DFT results

Task: estimate the DFT-r2SCAN result for ScNaRbF5 in C2/c.
Answer: ΔE_f -3.6 eV atom⁻¹

Q: What does DFT-r2SCAN give for Ca2Ni3N2 in Cmce?
A: The g(E_F) is 0.37 per eV per atom.